r2SCAN+rVV10//rev-vdW-DF2 run on reaction Ir(C2H4)2(acac)* → Ir(CH3C(O)CC(CH3)O)(C2H4)2* + H* on Ir(211) precovered with 7.7 NH per nm², 1.82 nm² cell, acac: acetylacetonate (remark: the same calculation in rev-vdW-DF2 missed its lab check on clean surfaces' barriers; the barrier may be far too high, as the path may not begin at the reactant's lowest pose; it binds differently on the clean surface) finished: energy of the transition state less that on the clean surface, both relative to the gas = 2.71 eV
rev-vdW-DF2 run on breakdown of Ru(PF3)5* into Ru(PF3)4* and PF3* on an Ru(0001) surface carrying a preadsorbed O layer of 5.0 atoms per nm², surface cell area 1.59 nm² (remark: this method missed its lab check on clean surfaces' barriers; the barrier may be too high, as the path starts above the reactants' lowest state; the clean surface's value is doubtful; further bonds break past the saddle) finished: energy of the transition state less that on the clean surface, both relative to the gas = 0.99 eV
optB88-vdW//rev-vdW-DF2 run on bond cleavage in H2O2* yielding OOH* and H* on the (110) facet of Mo after preadsorption of 2.3 C5H4Et per nm², surface cell area 1.75 nm² (remark: the same calculation in rev-vdW-DF2 missed its lab check on clean surfaces' barriers; only an estimate, as no saddle converged; the clean surface's cell may differ in width; the clean surface's value is doubtful; the top lies below the separated reactants or products) finished: energy of the transition state less that on the clean surface, both relative to the gas = 0.24 eV
RPBE//rev-vdW-DF2 run on the reaction Rh(hfac)(CO)2* → Rh(CO)2* + hfac* on Rh(211) precovered with 11.2 B per nm², 1.78 nm² cell, hfac: hexafluoroacetylacetonate (remark: the surface itself rearranges; DFT didn't follow the whole path; it binds differently on the clean surface; the clean surface's value is doubtful) finished: energy of the transition state less that on the clean surface, both relative to the gas = 0.81 eV
r2SCAN+rVV10//rev-vdW-DF2 run on reaction Ru(C6H6)(chd)* → Ru(cyclo[CH2CHCHCHCHCH])(C6H6)* + H* on Al-terminated RuAl(100) precovered with 16.1 H per nm², 1.61 nm² cell, chd: 1,3-cyclohexadiene (remark: the same calculation in rev-vdW-DF2 missed its lab check on clean surfaces' barriers; DFT didn't follow the whole path; it binds differently on the clean surface) finished: energy of the transition state less that on the clean surface, both relative to the gas = -0.16 eV
rev-vdW-DF2 run on step MoBr4* + Si* → MoBr3* + SiBr* on Si-terminated tetragonal MoSi2(112) at a pre-existing Si coverage of 16.9 per nm², surface cell area 1.24 nm² (remark: this method missed its lab check on clean surfaces' barriers; the layer has a lower arrangement that the search missed; the surface itself rearranges; the layer rearranges into a lower form than its reference; the clean surface's value is doubtful) finished: energy of the transition state less that on the clean surface, both relative to the gas = -0.61 eV
r2SCAN+rVV10//rev-vdW-DF2 run on SiHCl3* → SiHCl2* + Cl* on Co/Si-terminated CoSi(100) with 4.3 preadsorbed PF3 per nm², surface cell area 1.17 nm² (remark: the same calculation in rev-vdW-DF2 missed its lab check on clean surfaces' barriers; the saddle has no imaginary mode on a rigid slab; an earlier saddle may be higher; the slab's lower magnetic state isn't used; it binds differently on the clean surface) finished: energy of the transition state less that on the clean surface, both relative to the gas = 1.75 eV
optB88-vdW//rev-vdW-DF2 run on reaction Ni(iPr-amd)2* → Ni(iPr-amd)* + iPr-amd* on Ni/Si-terminated NiSi(111) precovered with 0.6 iPr-amd per nm², 1.54 nm² cell, iPr-amd: N,N'-diisopropylacetamidinate (remark: the same calculation in rev-vdW-DF2 missed its lab check on clean surfaces' barriers; the surface itself rearranges; the layer rearranges into a higher form than its reference, and a lower one may exist; the clean surface was searched harder than the layer; DFT didn't follow the whole path; it binds differently on the clean surface; the clean surface's value is doubtful) finished: energy of the transition state less that on the clean surface, both relative to the gas = 1.30 eV
optB88-vdW//rev-vdW-DF2 run on the reaction SiH4* + I* → SiH3* + HI* on Si-terminated NbSi2(10-12) precovered with 5.2 I per nm², 1.53 nm² cell (remark: the same calculation in rev-vdW-DF2 missed its lab check on clean surfaces' barriers; the barrier may be too high, as the path starts above the reactants' lowest state; the layer rearranges into a higher form than its reference, and a lower one may exist) finished: energy of the transition state less that on the clean surface, both relative to the gas = 1.28 eV